crystal	symmetry	case	method	result
AgRh₂Y₃	P4/mmm	-0.75% (001) biaxial strain	HSE06 hybrid DFT	energy difference ΔE with respect to the unstrained lattice 1.467 meV per atom; average in-plane stress (tensile positive) -1.314 GPa
In₂BP₃	I4̄m2	+3% uniaxial deformation along [001], cell otherwise fixed	SOGGA	energy difference ΔE with respect to the unstrained lattice 8.437 meV per atom; stress along the uniaxial loading direction (positive for tension) 4.595 GPa
BeS	P42/mnm	+0.5% uniaxial strain along [001]	DFT-LDA	energy difference ΔE with respect to the unstrained lattice 0.187 meV per atom; stress along the uniaxial loading direction (positive for tension) 0.850 GPa
PdKCsGe₂	P6̄m2	-1% (101̄0) biaxial strain	DFT (PBEsol)	energy difference ΔE with respect to the unstrained lattice 2.253 meV per atom; average in-plane stress (tensile positive) -0.897 GPa
ordered Sr₀.₅Ca₀.₅Sb₂	P1̄	-1% (001) biaxial strain	HSE06 hybrid DFT	energy difference ΔE with respect to the unstrained lattice 1.645 meV per atom; average in-plane stress (tensile positive) -0.865 GPa
zinc-blende InP	F4̄3m	[110]–[001] shear strain: +3.6%	WC	energy difference ΔE with respect to the unstrained lattice 4.415 meV per atom; shear stress component 1.545 GPa
PbLaSbO₆	P312	+1% (112̄0) biaxial strain	DFT (PBEsol)	energy difference ΔE with respect to the unstrained lattice 1.438 meV per atom; average in-plane stress (tensile positive) 1.542 GPa
ordered In₀.₅Al₀.₅N	P3m1	+1% (112̄0) biaxial strain	OFR2	energy difference ΔE with respect to the unstrained lattice 3.300 meV per atom; average in-plane stress (tensile positive) 3.213 GPa
Ir₃Cu	Cmmm	ε_[100] = -2.4%, uniaxial	PET-OMat-S (machine-learned potential)	energy difference ΔE with respect to the unstrained lattice 8.018 meV per atom; stress along the uniaxial loading direction (positive for tension) -7.910 GPa
InAl₂P₃	P6₃22	-1.2% (101̄0) biaxial strain	GFN1-xTB (tight binding)	energy difference ΔE with respect to the unstrained lattice 1.677 meV per atom; average in-plane stress (tensile positive) -1.212 GPa
ordered Mg₀.₂₅Cd₀.₇₅Te	Pmm2	[001]–[010] shear strain: +3.6%	WC	energy difference ΔE with respect to the unstrained lattice 2.436 meV per atom; shear stress component 0.620 GPa
SnPbIn₂Rb₂	P4mm	[001]–[110] shear strain: +1.8%	MACE-MPA-0 (machine-learned potential)	energy difference ΔE with respect to the unstrained lattice 0.227 meV per atom; shear stress component 0.106 GPa